Task: estimate the rev-vdW-DF2 result for Sr$_4$Ca$_2$Se$_3$Cl$_6$ in P31m, No. 157.
Answer: ρ 3.42 g cm⁻³

Task: estimate the r2SCAN result for MoFeP in Pnma, No. 62.
Answer: ρ 8.48 g cm⁻³, energy relative to competing phases 16 meV per atom, atomisation energy per atom 5.02 eV atom⁻¹ and electronic DOS g(E$_F$) 0.37 per eV per atom

Task: estimate the r2SCAN result for KBaScGe$_2$O$_7$ in P$\bar{1}$, No. 2.
Answer: ρ 4.46 g cm⁻³, energy relative to competing phases -16 meV per atom and atomisation energy per atom 5.47 eV atom⁻¹

Task: estimate the r2SCAN result for spinel ZnCo$_2$O$_4$.
Answer: ρ 6.27 g cm⁻³, energy relative to competing phases -73 meV per atom and atomisation energy per atom 4.68 eV atom⁻¹

Q: What does r2SCAN give for NiAs in I4/mmm?
A: The ρ is 6.14 g cm⁻³, the atomisation energy per atom is 3.88 eV atom⁻¹ and the electronic DOS g(E$_F$) is 0.81 per eV per atom.
When NiAs (niccolite, P63/mmc) is measured, the density is 7.8 g/cm³ (specific gravity).

Q: What does PBE give for L12 Cu$_3$Au in Pm$\bar{3}$m, No. 221?
A: The ρ is 11.92 g cm⁻³, the energy relative to competing phases is -15 meV per atom, the atomisation energy per atom is 3.45 eV atom⁻¹ and the electronic DOS g(E$_F$) is 0.28 per eV per atom.

Task: estimate the r2SCAN+rVV10 result for KLu$_4$Au$_5$ in P4/mmm, No. 123.
Answer: ρ 12.64 g cm⁻³, energy relative to competing phases 63 meV per atom, atomisation energy per atom 4.60 eV atom⁻¹ and electronic DOS g(E$_F$) 0.49 per eV per atom

Q: What does r2SCAN give for Pt$_5$Si$_2$ in C2/c, No. 15?
A: The ρ is 16.19 g cm⁻³, the atomisation energy per atom is 5.94 eV atom⁻¹ and the electronic DOS g(E$_F$) is 0.33 per eV per atom.